{"compound": "ordered Hf0.5Zr0.5O2", "space_group": "P21/c", "system": "(11-1)-oriented surface", "method": "r2SCAN+rVV10", "surface energy γ [J m⁻²]": 1.49}
{"compound": "Sc4InN3", "space_group": "P63/mmc", "system": "(0001) surface", "method": "r²SCAN", "surface energy γ [J m⁻²]": 1.73}